First-principles data

Calculations on RbTaNb₂O₈ in Cmc2₁ with hybrid DFT (HSE06) yield a calculated min. direct gap of 4.42 eV.

In experiments on Al2Te3 (hexagonal, P63mc), the band gap is 2.3 eV. In experiments on Al2Te3 (phase not stated), the density is 4.5 g/cm³ (300 K). With hybrid DFT (HSE06), we obtain for monoclinic aluminium telluride (Al$_2$Te$_3$) in Cc, No. 9 a calculated min. direct gap of 2.31 eV, a mass per unit volume of 4.47 g/cm^3 and an energy relative to competing phases of 19 meV atom⁻¹.

Calculations on MgCoCrO4 in P4122 with hybrid DFT (HSE06) yield a calculated min. direct gap of 1.81 eV.

Calculations on Ca3WO6 in R-3 with hybrid DFT (HSE06) yield a calculated min. direct gap of 4.91 eV.

Calculations on monoclinic In$_4$SnSe$_2$S$_6$ in Cm, No. 8 with hybrid DFT (HSE06) yield a calculated min. direct gap of 1.13 eV.

In the lab, CuGa3Se5 (phase not stated) shows a band gap of 1.8 eV. Calculations on triclinic CuGa$_3$Se$_5$ in P1, No. 1 with hybrid DFT (HSE06) yield a calculated min. direct gap of 1.87 eV and a calculated E$_g$ (with SOC) of 1.80 eV.

With hybrid DFT (HSE06), we obtain for tetragonal ZnIn$_2$SnP$_4$ in I-42m, No. 121 a calculated min. direct gap of 1.46 eV.

Calculations on orthorhombic SrBi$_2$O$_4$ in Pbam, No. 55 with r2SCAN+rVV10 yield a calculated min. direct gap of 2.25 eV.